Calculated properties

formula & theory & remark & result \\
\hline
V_O in a-Sn-Zn-O (Sn:Zn = 1:1) & r2SCAN meta-GGA & a learned potential made the glass; probably too shallow; leaves out levels buried in the valence band; some of its traps are shallow in r2SCAN, and may ionise in a larger cell & standard deviation over sites of the filled Kohn-Sham defect level (charge 0) 0.35 eV \\
interstitial H in amorphous In-Hf oxide (In:Hf = 5:1) & HSE06 hybrid DFT & a learned potential made the glass; not checked against measurements; leaves out levels buried in the valence band; some of its traps are shallow in r2SCAN, and may ionise in a larger cell & standard deviation over sites of the filled Kohn-Sham defect level (charge -1, as a hydroxyl beside two trapped electrons) 0.33 eV \\
V_O in a-In-Sc-O (In:Sc = 5:1) & DD-PBE0 & a learned potential made the glass; leaves out levels buried in the valence band & standard deviation over sites of the filled Kohn-Sham defect level (charge 0) 0.23 eV \\